First-principles data

We ran TASK on an O vacancy in the near-interface region of amorphous HfO₂ on a single WSe₂ layer (site in the amorphous HfO₂ film, 4.6 Å off interface 1, CN = 4 (Hf)) (remark: one site in one model; one charge is only metastable; the same calculation in HSE06 missed its lab check) and found that its trap level E_t(+1/0) measured from E_V of the WSe₂ monolayer is 1.62 eV.